First-principles data

r2SCAN+SOC gives KPt2P2 [I4/mmm] a volume per atom of 21.8 Å³ per atom. HSE06 gives monoclinic InGa2BAs4 [Pm] a volume per atom of 21.7 Å³ per atom. r2SCAN+D3(BJ) predicts that monoclinic tellurium disulfide [C2] (+2.4% equibiaxial strain in (100)) has a volume per atom of 27.3 Å³ per atom. PET-OMAD-S (machine-learned potential) gives rhombohedral Ca2Rh3As [R-3m] (-1% equibiaxial strain in (0001)) a volume per atom of 16.9 Å³ per atom.